Calculated properties

We ran DFT (PBE) on tetragonal HgMg2SeTe2 (I-4m2) and found that its volume is 33 A^3/atom.
When ScGaN2 (R-3m) (-1.5% uniaxial strain along [11-20]) is calculated with DFT (PBEsol), the volume is 10 A^3/atom.
We ran DFT (PBE) on Li3CuF6 (R-3) and found that its volume is 11 A^3/atom.
We ran DFT (PBE) on Hf2S3O (P21) and found that its volume is 19 A^3/atom.